Computed values

crystal, symmetry, case, functional, remark, result
lanthanum palladium phosphide La2Pd6P, R-3m, "(0001) slab, d_slab = 5.7 Å", optB88-vdW, -, electronic density of states near the Fermi level (within about 0.2 eV) 0.526 states/eV per atom
Ni3AuInBi, P3m1, -, r²SCAN, -, electronic density of states near the Fermi level (within about 0.2 eV) 0.435 states/eV per atom
Ti6CSb2, Fm-3m, "(111) surface, 14.3 Å film", r²SCAN, -, electronic density of states near the Fermi level (within about 0.2 eV) 0.951 states/eV per atom
(110) intermetallic Au2AgAl surface, P4/mmm, d_slab = 8.7 Å, HISS, doubtful, electronic density of states near the Fermi level (within about 0.2 eV) 0.276 states/eV per atom
vanadium iridium carbide V2IrC, R3m, "(11-20) slab, d_slab = 4.2 Å", PBEsol, -, electronic density of states near the Fermi level (within about 0.2 eV) 1.279 states/eV per atom
bcc Cr, -, -, HSE12s, -, electronic density of states near the Fermi level (within about 0.2 eV) 0.408 states/eV per atom; average vF 7.526 10⁵ m/s
FePt2, I4/mmm, "(001) surface, 5.7 Å film", MS-B86bl, -, electronic density of states near the Fermi level (within about 0.2 eV) 0.694 states/eV per atom; spin polarization P close to the Fermi level -24.97 %; highest spin moment of any atom 3.244 μB
intermetallic WRu3Al2, -, "slab cut parallel to the (110) plane, roughly 8 Å in thickness, corresponding to a {110} face of the cubic parent", LDA, -, electronic density of states near the Fermi level (within about 0.2 eV) 0.680 states/eV per atom
TiRh, Cmcm, "(010) surface, 9.3 Å film", LDA (VWN), -, electronic density of states near the Fermi level (within about 0.2 eV) 0.815 states/eV per atom
(10-11) intermetallic HfMn6Sn6 surface, P6/mmm, d_slab = 8.2 Å, AM05, -, electronic density of states near the Fermi level (within about 0.2 eV) 0.657 states/eV per atom; spin polarization P close to the Fermi level 5.45 %; highest spin moment of any atom 2.955 μB
hafnium gold sulfide Hf4AuS8, F-43m, "(001) slab, d_slab = 10.4 Å", WC, -, electronic density of states near the Fermi level (within about 0.2 eV) 0.259 states/eV per atom
(100) LaYBC2 surface, I4mm, d_slab = 5.6 Å, r²SCAN, -, electronic density of states near the Fermi level (within about 0.2 eV) 0.606 states/eV per atom